Compound, System, Method, Remark, Result
Zn substituting for Al near the a-Al2O3/a-InGaZn4O7 interface, "0.4 Å into the amorphous InGaZn4O7 from interface 1, at a site bonded to 5 O", DFT (r2SCAN), one site in one model; the glass itself may hold the carrier; the same calculation in HSE06 missed its lab check, 0/-1 CTL referenced to the VBM of amorphous InGaZn4O7 0.05 eV
"near-interfacial V_O defect with one H atom added, a-HfO2 on a-InGaZn4O7", 0.9 Å into the amorphous InGaZn4O7 from interface 2, TASK, one site in one model; one charge is only metastable; the glass itself may hold the carrier; the passivant doesn't stay bonded at the defect; a nearby site is lower; a lower state of another sort isn't counted; includes a wider rearrangement of the stack; its depth differs with its charge; the same calculation in HSE06 missed its lab check, +3/+2 CTL referenced to the VBM of amorphous InGaZn4O7 -0.84 eV